Simulation summary

## bixbyite In2O3 (Ia-3), interstitial O, charge -2, atom: In with 7 O at 2.14 to 2.38 Å, 2.1 Å from the defect
r²SCAN ΔSCF results
remark: such values missed their lab check, which had only other elements
core-level In 3d binding-energy shift (relative to the same site in the perfect crystal): -0.99 eV
core-level In 3d binding-energy shift (relative to the mean over In's sites in the perfect crystal): -0.98 eV
initial-state part of the In 3d shift (relative to the same site in the perfect crystal): -0.99 eV
final-state (screening) part of the In 3d shift (relative to the same site in the perfect crystal): 0.00 eV

## amorphous InGaZnO4 of low density (5.24 g/cm³), In atom (with a share of the trapped electrons; neighbours O at 2.13, 2.14, 2.21 and 2.24 Å; nearest metal In at 2.81 Å; 1.72 Å from the defect) at an O vacancy (charge 0; the missing O was bonded to 2 In and 1 Ga; nearest metals In at 1.7 Å, In at 1.8 Å, Ga at 2.2 Å, Ga at 2.9 Å and In at 3.4 Å)
HSE06 ΔSCF on r²SCAN geometries results
remark: not checked against measurements; a learned potential made the glass
core-level In 3d binding-energy shift (relative to its element's mean in the defect-free film): -0.70 eV

## amorphous In-Zn mixed oxide with a molar In-to-Zn ratio of 1:3, In atom (with a share of the trapped electrons; neighbours O at 2.17, 2.22, 2.24 and 2.52 Å; nearest metal Zn at 2.82 Å; 1.39 Å from the defect) at an O vacancy (charge 0; the missing O was bonded to 2 In and 2 Zn; nearest metals In at 1.4 Å, Zn at 2.1 Å, In at 2.7 Å, Zn at 3.2 Å and Zn at 3.3 Å)
HSE06 ΔSCF on r²SCAN geometries results
remark: not checked against measurements; a learned potential made the glass; includes a lasting rearrangement of the glass
core-level In 3d binding-energy shift (relative to its element's mean in the defect-free film): -0.30 eV

## amorphous InGaZnO_x (In/Ga/Zn molar ratio 2/1/1), In atom (with a share of the trapped electrons; neighbours O at 2.12, 2.19, 2.26 and 2.32 Å; nearest metal Ga at 2.67 Å; 1.79 Å from the defect) at an O vacancy (charge 0; the missing O was bonded to 3 In and 1 Ga; nearest metals In at 1.8 Å, Ga at 1.9 Å, In at 2.6 Å, In at 3.4 Å and In at 3.6 Å)
HSE06 ΔSCF on r²SCAN geometries results
remark: not checked against measurements; a learned potential made the glass
core-level In 3d binding-energy shift (relative to its element's mean in the defect-free film): -0.42 eV

## CuAu-I ordered In0.5Ga0.5As (P-4m2), complex formed by the As vacancy and the In vacancy, In and Ga in alternate (001) planes (the real alloy is mostly random), charge 0, atom: In with 3 As at 2.57 to 2.60 Å, 3.1 Å from the defect
r²SCAN ΔSCF results
remark: such values missed their lab check, which had only other elements; one k-point can split like atoms by about 0.3 eV; less sure, as charge may have moved towards the hole
core-level In 3d binding-energy shift (relative to the perfect crystal): 0.61 eV
final-state (screening) part of the In 3d shift (relative to the perfect crystal): -0.03 eV

## amorphous InGaZnO_x (In/Ga/Zn molar ratio 5/1/6), In atom (with a share of the trapped electrons; neighbours O at 2.18, 2.22, 2.24 and 2.34 Å; nearest metal Zn at 2.73 Å; 2.71 Å from the defect) at interstitial H (charge -1; as a hydroxyl; nearest metals Zn at 2.3 Å, Zn at 2.4 Å, In at 2.7 Å, In at 2.7 Å and In at 3.1 Å)
LAK ΔSCF on r²SCAN geometries results
remark: not checked against measurements; a learned potential made the glass; metals trap two of the electrons, and in HSE06 such forms are almost never as stable as charge +1; includes a lasting rearrangement of the glass; without the cell's charged background, about 0.2 eV higher per unit of positive charge
core-level In 3d binding-energy shift (relative to its element's mean in the defect-free film): -0.13 eV

## amorphous InGaZnO_x (In/Ga/Zn molar ratio 4/1/1), In atom (with a share of the trapped electrons; neighbours O at 2.09, 2.18, 2.25 and 2.35 Å; nearest metal In at 2.94 Å; 1.82 Å from the defect) at an O vacancy (charge 0; the missing O was bonded to 2 In and 1 Ga; nearest metals In at 1.6 Å, In at 1.8 Å, Ga at 2.8 Å, In at 3.2 Å and In at 3.9 Å)
HSE06 ΔSCF on r²SCAN geometries results
remark: not checked against measurements; a learned potential made the glass; includes a lasting rearrangement of the glass
core-level In 3d binding-energy shift (relative to its element's mean in the defect-free film): -0.64 eV

## amorphous InGaZnO_x (In/Ga/Zn molar ratio 3/2/1), In atom (with a share of the trapped electrons; neighbours O at 2.11, 2.15 and 2.20 Å; nearest metal In at 2.80 Å; 2.22 Å from the defect) at an O vacancy holding one H (charge -1; as H on metal; the missing O was bonded to 2 In and 2 Ga; nearest metals Ga at 2.0 Å, In at 2.1 Å, In at 2.2 Å, Ga at 2.2 Å and In at 3.5 Å)
HSE06 ΔSCF on r²SCAN geometries results
remark: not checked against measurements; a learned potential made the glass; metals trap two of the electrons, and in HSE06 such forms are almost never as stable as charge +1; without the cell's charged background, about 0.2 eV higher per unit of positive charge
core-level In 3d binding-energy shift (relative to its element's mean in the defect-free film): -0.47 eV